Formula & System & Theory & Remark & Result \\
\hline
clean (110) surface of tungsten & reaction C6H6N* + NH3 → aniline + NH2* at a full inhibitor layer of aniline (bound by aniline → C6H6N* + ½ H2; 2.7 per nm²), lateral cell area: 1.48 nm² & RPBE//r²SCAN+rVV10 & r2SCAN+rVV10 missed its lab check on layers' densities and losses; includes a rearrangement of the surface & reaction barrier from the adsorbed state 0.69 eV \\
bare TiN(100) & reaction [C4H9S]* + RuCpEt(CO)2 → [C4H9S]Ru(C5H5)Et(CO)* + CO (RuCpEt(CO)2 = dicarbonyl(cyclopentadienyl)(ethyl)ruthenium) at a full inhibitor layer of butanethiol (bound by BuSH → C4H9S* + ½ H2; 5.6 per nm²), 1.78 nm² cell & rev-vdW-DF2//r²SCAN+rVV10 & not checked against measurements; from a constrained structure, not a true saddle; its electronic state is in doubt; the reference layer relaxed to a lower form & reaction barrier from the adsorbed state 5.66 eV \\
disordered RuO2 layer on Ru(0001), with 3.8 OH per nm² (a model of ruthenium's native oxide) & reaction O-H* + MoO2Br2 → O-MoO2Br* + HBr, 1.57 nm² cell & r²SCAN+rVV10 & this method missed its lab check on barriers; includes a change of the surface's moments; one patch of a glass that a learned potential made; the adsorbed molecule has a nearly broken bond & reaction barrier from the adsorbed state 1.24 eV \\
(0001)-oriented β-Si3N4 surface exposing 6.0 Si-H sites/nm² and 6.0 NH sites/nm² & reaction Si-H* + Ru(EtCp)2 → Si-Ru(EtCp)* + EtCpH (Ru(EtCp)2 = bis(ethylcyclopentadienyl)ruthenium), lateral cell area: 1.50 nm² & rev-vdW-DF2//r²SCAN+rVV10 & r2SCAN+rVV10 missed its lab check on barriers & reaction barrier from the adsorbed state 2.58 eV; E_TS relative to the separated reactants 1.89 eV \\
clean (110) surface of molybdenum & reaction C3H4F3S* → C3H4F3* + S* at a full inhibitor layer of CF3C2H4SH (bound by CF3C2H4SH → C3H4SF3* + ½ H2; 5.9 per nm²), lateral cell area: 1.54 nm² & RPBE//r²SCAN+rVV10 & r2SCAN+rVV10 missed its lab check on layers' densities and losses; the top and products are at different molecules of the layer & energy barrier 0.76 eV \\
amorphous MoO3 with 4.1 OH per nm² (a model of molybdenum's native oxide) & reaction C4H12NSi* + H2O → C4H13NOSi + H* at a full inhibitor layer of bis(dimethylamino)dimethylsilane (bound by SiMe2(NMe2)2 + H* → SiC4H12N* + C2H7N; 2.0 per nm²), 1.46 nm² cell & r²SCAN+rVV10 & this method missed its lab check on layers' densities and losses; from a constrained structure, not a true saddle; one patch of a glass that a learned potential made & reaction barrier from the adsorbed state 0.73 eV; E_TS relative to the separated reactants -0.17 eV \\
SiO2 (amorphous, 4.1 surface F per nm²) & reaction F* + MoOCl4 → MoOFCl4* (bound by one of its O in the place of that F), lateral cell area: 1.45 nm² & r²SCAN+rVV10 & this method missed its lab check on barriers; one patch of a glass that a learned potential made; the slab has a lower form & reaction barrier from the adsorbed state 1.43 eV; E_TS relative to the separated reactants 0.74 eV \\
hydroxylated m-ZrO2(-111) with 4.5 × 10¹⁴ bridging OH/cm² & reaction O-H* + MoO2(acac)2 → O-MoO2(acac)* + Hacac (MoO2(acac)2 = bis(acetylacetonato)dioxomolybdenum), lateral cell area: 1.33 nm² & r²SCAN+rVV10 & this method missed its lab check on barriers; includes a rearrangement of the surface & reaction barrier from the adsorbed state 1.00 eV \\
bare Ru(0001) & reaction C8H17S* + H2O → OctSH + OH* at a full inhibitor layer of 1-octanethiol (bound by OctSH → C8H17S* + ½ H2; 5.7 per nm²), 1.57 nm² cell & optB88-vdW//r²SCAN+rVV10 & r2SCAN+rVV10 missed its lab check on layers' densities and losses & reaction barrier from the adsorbed state 1.79 eV; E_TS relative to the separated reactants 1.54 eV; energy of the adsorbed products relative to the separated reactants 1.52 eV; reaction energy from the separated reactants to the separated products 2.93 eV; annealed-surface reaction energy, separated reactants to separated products 2.61 eV; desorption energy of the gaseous by-product 1.41 eV \\
clean (111) surface of iridium & reaction HfCp(NMe2)3 → C11H22HfN3* + H* (by C-H scission; HfCp(NMe2)3 = (cyclopentadienyl)tris(dimethylamido)hafnium), lateral cell area: 1.02 nm² & RPBE//r²SCAN+rVV10 & r2SCAN+rVV10 missed its lab check on barriers; crowded by its periodic images; the adsorbed molecule has a nearly broken bond & reaction barrier from the adsorbed state 0.93 eV \\
amorphous TiO2 with 4.1 OH/nm² & reaction Ru(acac)2(CO)2 → RuC12H14O6* (in which its C bonds to the surface's O; Ru(acac)2(CO)2 = bis(acetylacetonato)dicarbonylruthenium), lateral cell area: 1.46 nm² & optB88-vdW//r²SCAN+rVV10 & r2SCAN+rVV10 missed its lab check on barriers; a lower, reacted state exists; one patch of a glass that a learned potential made & reaction barrier from the adsorbed state 1.10 eV \\
clean (111) surface of platinum & reaction C5H7O2* + H2O → Hacac + OH* at a full inhibitor layer of acetylacetone (enol) (bound by Hacac → C5H7O2* + ½ H2; 2.4 per nm²), lateral cell area: 1.67 nm² & rev-vdW-DF2//r²SCAN+rVV10 & r2SCAN+rVV10 missed its lab check on layers' densities and losses; a higher saddle may lie on the way & reaction barrier from the adsorbed state 1.44 eV; E_TS relative to the separated reactants 1.10 eV \\